Computed values

According to GGA-PBEsol, Ge-doped rutile TiO2 (1 Ge replacing Ti in 8 formula units) ((110) thin film, -2% in-plane biaxial strain, C2/m structure, parent rutile axes a ≤ b) (remark: not checked against measurements; for one orientation of the dopants) has a lattice constant a of 4.562 Å, a lattice constant b of 4.562 Å, a lattice constant c of 2.878 Å, a volume per formula unit of 29.93 Å³ and a largest deviation of a cell angle from 90° of 2.2 degrees.
At the r²SCAN+rVV10//rev-vdW-DF2 level, the reaction HCN* → CH* + N* on Si-terminated CoSi2(111) (remark: not checked against measurements; the surface itself rearranges) shows a reaction energy (each species adsorbed separately) of 1.20 eV.
At the HSE level, a N_i center in elemental silicon (Si) (N↑ − N↓ equivalent to 0 μB at q = +1 and 1 μB at q = 0) (remark: such energies were too low in their lab check) shows a vertical emission energy if radiative (electron capture at charge +1) of 0.55 eV, a vertical photoionization energy (electron release from charge 0) of 0.81 eV, a vertical emission energy if radiative (hole capture at charge 0) of 0.33 eV and a vertical photoionization energy (hole release from charge +1) of 0.60 eV.
According to r²SCAN+rVV10, atomic H adsorbed on hydroxylated wurtzite ZnO(10-10), with 3.0 terminal OH, 3.0 bridging OH and 3.0 H2O per nm² (0.75/nm² coverage) (remark: not checked against measurements; a self-trapped state could be lower; the gap nearly closes, so it's sensitive to the cell and method) has an adsorption energy (negative if bound) of -2.12 eV and an adsorption energy (against half a free H2 molecule) of 0.21 eV.
At the PBEsol ΔSCF on r²SCAN+rVV10 geometries level, a C atom (bonded to O and 2 C, and to Ru of the surface; C-O 1.42 Å, C-C 1.44 to 1.50 Å, C-surface Ru 2.11 Å) of intact adsorbed hexafluoroacetylacetone (enol) on bare Ru(0001) surface (adsorption density 0.99 nm⁻²) (remark: its lab check passed, but had no case like this) shows a core-level C 1s binding energy (from the Fermi level, calibrated to one measured line) of 285.96 eV.
According to HSE, La on Hf's site next to a vacancy of O in monoclinic HfO2 in P21/c (charge +2, spin 1/2, on the O site with 3 Hf at a mean 2.08 Å, about C1 symmetry, nucleus: O with 3 Hf at 2.04 to 2.14 Å, 2.77 Å from the atom with the most spin) has a net p spin on the atom (in its PAW sphere) of 0.034 electrons.
At the HSE06 on r²SCAN geometries level, an In atom (neighbours O at 2.07, 2.09, 2.11, 2.18 and 2.25 Å; nearest metal Ga at 3.08 Å; 4.05 Å from the defect) at an O vacancy (charge +1; the missing O was bonded to 1 In and 3 Ga; nearest metals In at 2.0 Å, Ga at 2.1 Å, Ga at 2.2 Å, Ga at 2.4 Å and Ga at 3.1 Å) in amorphous In-Ga-O with In:Ga = 1:2 (remark: not checked against measurements; a learned potential made the glass; this method's Ga and In couplings were 30 to 70% too small in two measured radicals; the isotropic part lacks core polarization; this form is never the stable one in HSE06) shows an isotropic ¹¹⁵In hyperfine coupling of 63.2 MHz, a principal ¹¹⁵In hyperfine value (smallest in size) of 62.4 MHz, a principal ¹¹⁵In hyperfine value (middle in size) of 62.6 MHz and a principal ¹¹⁵In hyperfine value (largest in size) of 64.5 MHz.
At the r²SCAN level, an O atom (bonded to 4 In; 3.55 Å from the defect) at interstitial H (charge +1; as a hydroxyl; nearest metals Zn at 2.3 Å, In at 2.6 Å, In at 2.7 Å, In at 2.8 Å and In at 2.9 Å) in amorphous InGaZnO_x (In/Ga/Zn molar ratio 5/1/3) (remark: not checked against measurements; a learned potential made the glass; without the cell's charged background, about 0.2 eV higher per unit of positive charge; with the core hole its sign may differ) shows an initial-state O 1s binding-energy shift (relative to its element's mean in the defect-free film) of 0.31 eV and an initial-state O 1s binding-energy shift (relative to the same atom without the defect) of 0.21 eV.
According to transition-state theory on optB88-vdW//r²SCAN+rVV10 (no better than guessing on published processes), the initial uptake of tricarbonyl(trimethylenemethane)ruthenium after the inhibitor N,N-dimethylaniline (100 Pa; a full layer wherever it stays) on bare Ru(0001) versus amorphous SiO2 with 4.1 OH per nm² (precursor at 10 Pa) (remark: r2SCAN+rVV10 missed its lab check on sticking probabilities; first steps on ideal surfaces, not a film's selectivity; one patch of a glass that a learned potential made; the reference surface relaxed to a lower form; the slab has a lower form; this approach missed its lab check on selectivity; uptake on Ru(0001) is rough) has a log10 of the uptake rate on Ru(0001) over that on SiO2 (150 °C) of -9.9.
At the r²SCAN on HSE06 geometries level, a nearest-neighbor H_i–V_O pair in α-quartz germanium(IV) oxide (charge 0, spin 1/2, about C1 symmetry, nucleus: O with 1 H at 0.98 Å and 2 Ge at 1.80 to 2.17 Å, 3.75 Å from the atom with the most spin) (remark: this charge is never the stable one; in a test radical the isotropic part was over 25% off the all-electron value) shows an isotropic ¹⁷O hyperfine coupling a of -39.2 MHz and an axial ¹⁷O hyperfine coupling b (A∥ = a + 2b) of -2.46 MHz.
According to r²SCAN, an O atom (bonded to 1 Ga and 3 Zn; 3.02 Å from the defect) at an O vacancy holding one H (charge -1; as H on metal; the missing O was bonded to 1 Ga and 2 Zn; nearest metals Ga at 1.7 Å, Zn at 1.9 Å, Zn at 2.1 Å, Ga at 3.2 Å and Ga at 3.6 Å) in InGaZnO4 in the amorphous state (remark: such values missed their lab check; a learned potential made the glass; it may ionize in a larger cell; metals trap two of the electrons, and in HSE06 such forms are almost never as stable as charge +1; the sign means little, as η is near 1) has a quadrupole coupling C_Q of ¹⁷O of -3.06 MHz and a field-gradient asymmetry η of 0.91.
According to r²SCAN, an O atom (neighbours Ga at 1.89 Å (which has 4 O), Zn at 1.99 Å (4 O), Zn at 2.02 Å (4 O), In at 2.34 Å (5 O); 2.91 Å from the defect) at an O vacancy (charge +1; the missing O was bonded to 1 In, 1 Ga and 1 Zn; nearest metals In at 1.9 Å, Zn at 2.2 Å, Ga at 2.8 Å, Zn at 3.1 Å and Zn at 3.3 Å) in amorphous In-Ga-Zn oxide (In:Ga:Zn = 1:1:4) (remark: a learned potential made the glass; it may ionize in a larger cell; this form is never the stable one in HSE06) has a net s spin on the atom (in its PAW sphere) of 0.011 electrons and a net p spin on the atom (in its PAW sphere) of 0.033 electrons.